| Crystal | Space group | System | Method | Remark | Result |
|---|---|---|---|---|---|
| Y₂Sc₂AlN₅ | R3m, no. 160 | - | DFT (PBEsol) | - | cell length a 3.231 Å; c lattice constant 39.28 Å; calculated density 5.115 g cm⁻³; average nearest-neighbor distance ⟨dNN⟩ 2.260 Å |
| Ga3AlO6 | Cm | -0.75% biaxial strain in the (010) plane | DFT (PBEsol) | - | cell length a 12.11 Å; b-axis lattice constant 3.038 Å; c lattice constant 5.724 Å; calculated density 5.390 g cm⁻³; average nearest-neighbor distance ⟨dNN⟩ 1.830 Å; shortest bond length from Al to its first coordination sphere 1.772 Å |
| Ti₂WVSi₄ | Pmmm, no. 47 | - | r2SCAN meta-GGA | - | calculated density 6.545 g cm⁻³; average nearest-neighbor distance ⟨dNN⟩ 2.515 Å; cell length a 3.443 Å; b-axis lattice constant 4.410 Å; c lattice constant 7.400 Å; W-site bond length averaged over the 12 nearest neighbours 2.750 Å |
| CsAlSiO₄ | P1, no. 1 | - | DFT (PBEsol) | doubtful | harmonic mean of the directional hole effective masses 7.130 m_0 |